Q: What does r2SCAN give for Ca2PtAu3Al4 intermetallic [P-4m2, no. 115]?
A: The 5d-projected electron count per Pt site in the occupied bands is 9.2, the centre of gravity of the occupied Pt 5d states with respect to the Fermi energy is -3.62 eV, the 5d-projected electron count per Au site in the occupied bands is 9.6, the centre of gravity of the occupied Au 5d states with respect to the Fermi energy is -5.61 eV, the 3p-projected electron count per Al site in the occupied bands is 2.5 and the centre of gravity of the occupied Al 3p states with respect to the Fermi energy is -3.28 eV.

Q: What does r²SCAN+rVV10 give for rubidium lead yttrium oxide (RbPbYO3) [P21/m, no. 11]?
A: The formation energy per atom is -2.43 eV per atom.

Task: estimate the r2SCAN result for Mg14NiGa intermetallic [Amm2, no. 38].
Answer: mean atomic volume 20.8 Å³/atom

Q: What does r²SCAN+rVV10 give for Ba3SrPd2 [C2/m]?
A: The mean Bader atomic volume of barium is 43.4 Å3, the mean Bader atomic volume of strontium is 39.4 Å3 and the mean Bader atomic volume of palladium is 44.4 Å3.